{"formula": "Ni3S2(10-11)", "sg": "R32", "case": "12.2 Å film", "xc": "MACE-MPA-0 (machine-learned potential)", "γ_surf [J m⁻²]": 0.74}